Simulation summary

According to r²SCAN, Hf3VMn8 (space group Cm) has a calculated energy gap of 0.00 eV.
According to r²SCAN, Rh2Ga3 (space group P-3m1) has a calculated energy gap of 0.00 eV.
According to r²SCAN, LaY2Au2Zn2Si4 (space group Immm) has a calculated energy gap of 0.00 eV.
At the r²SCAN level, LaSc3 (space group P-6m2) shows a calculated energy gap of 0.00 eV.
At the HSE06 level, Tl2CuI2F2 (space group P-1) shows a calculated energy gap of 1.61 eV.
At the r²SCAN level, Sr6PdAu5 (space group Cmmm) shows a calculated energy gap of 0.00 eV.
At the HSE06 level, C12H13N5O2S (space group P-1) shows a calculated energy gap of 3.93 eV.
At the r²SCAN level, Pd2Au13 (space group P-1) shows a calculated energy gap of 0.00 eV.
At the GW (G0W0@r2SCAN) level, ordered Mg0.75Hg0.25O (space group Pmn21) shows a calculated energy gap of 3.22 eV.
According to r2SCAN+rVV10, Cd3AsIBr2 (space group Pm) has a calculated energy gap of 1.24 eV.
At the r²SCAN level, Ca3Cr2H12 (space group P-3m1) shows a calculated energy gap of 2.79 eV.
At the HSE06 level, Cs3RbAu2As2 (space group Pm) shows a calculated energy gap of 1.36 eV.